Compound  Symmetry  Theory  NN W–N separation [Å]
W₅N₆  P6₃/mcm  r2SCAN  2.10